{"formula": "Zn2Sn2AsBiSb2", "sg": "C2", "xc": "DFT-LDA", "volume [Å³ per atom]": 29.1}
{"formula": "Hf3TiRh2", "sg": "P4mm", "case": "(001) biaxial strain, ε = -1.5%", "xc": "r2SCAN meta-GGA", "volume [Å³ per atom]": 17.6}
{"formula": "Rb2HOBr", "sg": "P2_1/m", "case": "+0.5% [001] uniaxial strain", "xc": "PET-MAD-S 1.6+D3(BJ) (machine-learned potential)", "volume [Å³ per atom]": 25.6}
{"formula": "Ti3Ag2Ga", "sg": "P4/mmm", "xc": "HSE06 hybrid DFT", "volume [Å³ per atom]": 16.5}
{"formula": "InGaPSb", "sg": "Pmm2", "case": "+3% biaxial strain in the (100) plane", "xc": "MS0", "volume [Å³ per atom]": 28.3}
{"formula": "Pb3GeO", "sg": "Imma", "xc": "BEEF-vdW", "volume [Å³ per atom]": 25.7}
{"formula": "PtCoCuAl2", "sg": "Cm", "xc": "DFT (PBEsol)", "volume [Å³ per atom]": 14.1}
{"formula": "Nb2WB6", "sg": "R-3m", "xc": "HISS", "volume [Å³ per atom]": 8.9}